Simulation summary

According to HSE06+SOC, electron transport in BiGa$_2$BO$_6$ (space group #15) has a peak thermoelectric power factor per relaxation time at room temperature of 9.7 ×10¹⁰ W/(m K² s), a peak thermoelectric power factor per relaxation time at 600 K of 19 ×10¹⁰ W/(m K² s) and a peak thermoelectric power factor per relaxation time at 900 K of 22 ×10¹⁰ W/(m K² s).